Crystal; Case; Functional; Remark; Result
non-crystalline Ga-Zn oxide of metal composition Ga:Zn = 1:5; "Zn atom (bonded to 3 O; to 4 O without the defect; 1.63 Å from the defect) at an O vacancy (charge 0; the missing O was bonded to 1 Ga and 3 Zn; nearest metals Zn at 1.5 Å, Zn at 1.6 Å, Zn at 1.6 Å, Ga at 2.6 Å and Zn at 3.2 Å)"; LAK on r2SCAN geometries; "such values missed their lab check; a learned potential made the glass"; quadrupole coupling C_Q of ⁶⁷Zn 20.2 MHz
amorphous Ga-Zn oxide (Ga:Zn = 2:1); "Zn atom (bonded to 4 O; 3.96 Å from the defect) at an O vacancy holding two H (charge +2; as one H on metal and a hydroxyl; the missing O was bonded to 2 Ga and 1 Zn; nearest metals Ga at 1.8 Å, Ga at 1.9 Å, Zn at 3.2 Å, Ga at 3.4 Å and Ga at 3.5 Å)"; r2SCAN meta-GGA; "such values missed their lab check; a learned potential made the glass"; "quadrupole coupling C_Q of ⁶⁷Zn -15.6 MHz; field-gradient asymmetry η 0.19"